DFT results

monoclinic KAu2Cd3 in C2/m; DFT (LDA); magnetic moment: 0.00 μB/atom
cubic sodium selenoantimonate; DFT-r2SCAN; magnetic moment: 0.00 μB/atom